Simulation summary

At the HSE level, the Mg-for-In substitution with H introduced near the bixbyite In2O3(001)/amorphous Al2O3 heterointerface (at a depth of 3.8 Å from interface 1 in bixbyite In2O3) (remark: one site in one model; not checked against measurements) shows a binding energy (positive if bound) relative to interstitial H 7.3 Å into the bixbyite In2O3 (Fermi level at mid-gap of bixbyite In2O3) of 0.61 eV and a binding energy (positive if bound) relative to interstitial H 7.3 Å into the bixbyite In2O3 (Fermi level at the CBM of bixbyite In2O3) of 0.61 eV.